{"formula": "clean (110) surface of molybdenum", "case": "full inhibitor layer of butyltrihydroxysilane (bound by Si(nBu)(OH)3 → SiC4H11O3* + ½ H2), 1.54 nm² surface unit cell, packing density 5.2 molecules/nm²", "xc": "rev-vdW-DF2//r2SCAN+rVV10", "remark": "r2SCAN+rVV10 missed its lab check on layers' densities and losses; its electronic state is in doubt", "mean reaction energy per molecule [eV]": -2.39}
{"formula": "bare Ru(0001)", "case": "full inhibitor layer of (diethylamino)trimethylsilane (bound by SiMe3(NEt2) → SiC7H18N* + ½ H2), 1.57 nm² cell, 1.9 molecules per nm²", "xc": "rev-vdW-DF2//r2SCAN+rVV10", "remark": "r2SCAN+rVV10 missed its lab check on layers' densities and losses", "mean reaction energy per molecule [eV]": -0.97, "reaction energy for returning the most weakly bound molecule to the layer [eV]": -0.88}
{"formula": "amorphous WO₃ slab with a surface OH density of 4.1 per nm², modeling the native oxide on tungsten", "case": "full inhibitor layer of acetic acid (bound by AcOH + OH* → C2H3O2* + H2O), 1.46 nm² surface unit cell, packing density 3.4 molecules/nm²", "xc": "r2SCAN+rVV10", "remark": "this method missed its lab check on layers' densities and losses; another form might fill its gaps; one patch of a glass that a learned potential made", "mean reaction energy per molecule [eV]": 0.07, "reaction energy for returning the most weakly bound molecule to the layer [eV]": 0.26}
{"formula": "Cu₂O(100) slab with 5.6 bridge-bonded OH per nm² (native Cu oxide model)", "case": "full inhibitor layer of trimethoxy(propyl)silane (bound by Si(nPr)(OMe)3 + H* → SiC5H13O2* + CH4O), 1.43 nm² surface unit cell, packing density 2.1 molecules/nm²", "xc": "rev-vdW-DF2//r2SCAN+rVV10", "remark": "r2SCAN+rVV10 missed its lab check on layers' densities and losses; this layer may not form", "mean reaction energy per molecule [eV]": -0.66, "reaction energy for returning the most weakly bound molecule to the layer [eV]": -0.46}
{"formula": "clean (111) surface of copper", "case": "full inhibitor layer of aniline (bound by aniline → C6H6N* + ½ H2), 1.48 nm² surface unit cell, packing density 5.4 molecules/nm²", "xc": "r2SCAN+rVV10", "remark": "this method missed its lab check on layers' densities and losses; the full layer is unfavourable at 200 °C and 100 Pa", "mean reaction energy per molecule [eV]": -0.32, "reaction energy for returning the most weakly bound molecule to the layer [eV]": -0.03}
{"formula": "clean (110) surface of tungsten", "case": "full inhibitor layer of ethanethiol (bound by EtSH → C2H5S* + ½ H2), 1.48 nm² surface unit cell, packing density 6.1 molecules/nm²", "xc": "rev-vdW-DF2//r2SCAN+rVV10", "remark": "r2SCAN+rVV10 missed its lab check on layers' densities and losses; the full layer's count is a toss-up", "mean reaction energy per molecule [eV]": -2.27, "reaction energy for returning the most weakly bound molecule to the layer [eV]": -2.22}
{"formula": "bare NiSi(010), in the setting Pnma, whose b is the shortest axis", "case": "full inhibitor layer of butanethiol (bound by BuSH → C4H9S* + H*), 1.13 nm² cell, 4.4 molecules per nm²", "xc": "rev-vdW-DF2//r2SCAN+rVV10", "remark": "r2SCAN+rVV10 missed its lab check on layers' densities and losses; the slab has a lower form", "mean reaction energy per molecule [eV]": -1.75, "reaction energy for returning the most weakly bound molecule to the layer [eV]": -1.60}
{"formula": "a-SiO₂ with an OH site density of 4.1 sites/nm²", "case": "full inhibitor layer of butanoic acid (bound by nPrCOOH + OH* → C4H7O2* + H2O), 1.45 nm² surface unit cell, packing density 3.4 molecules/nm²", "xc": "optB88-vdW//r2SCAN+rVV10", "remark": "r2SCAN+rVV10 missed its lab check on layers' densities and losses; one patch of a glass that a learned potential made; the slab has a lower form", "mean reaction energy per molecule [eV]": -0.15, "reaction energy for returning the most weakly bound molecule to the layer [eV]": -0.17}